First-principles data

gallium nitride (GaN), F in an interstitial position adjacent to H in an interstitial position, charge +1, spin 1/2, about C1 symmetry, nucleus: Ga with 4 N at 1.93 to 1.96 Å, 4.32 Å from the atom with the most spin by DD-PBE0 on HSE06 geometries (remark: a lower, rearranged state exists) → quadrupole coupling eQVzz/h of ⁶⁹Ga -6.82 MHz, net spin on the atom (in its Voronoi cell) 0.007 electrons
beta-gallium oxide, C substituting for O adjacent to a missing O atom, charge +1, spin 1/2, on the O site with 3 Ga at a mean 1.91 Å and the O site with 4 Ga at a mean 2.01 Å, about Cs symmetry, nucleus: Ga with 4 O at 1.88 to 2.17 Å and 1 C at 1.91 Å, 1.91 Å from the atom with the most spin, mean of 2 alike by r²SCAN on HSE06 geometries (remark: this charge is never the stable one) → quadrupole coupling eQVzz/h of ⁶⁹Ga -57.6 MHz, net spin on the atom (in its Voronoi cell) -0.003 electrons
IGZO (InGaZnO<sub>4</sub>) (P2/m), Fe substituting for Ga, Ga and Zn ordered in rows, charge +1, spin 2, about Cs symmetry, nucleus: Ga with 5 O at 1.87 to 2.15 Å, 3.32 Å from the atom with the most spin, mean of 2 alike by PBEsol on HSE06 geometries (remark: the sign means little, as η is near 1) → quadrupole coupling eQVzz/h of ⁶⁹Ga -7.39 MHz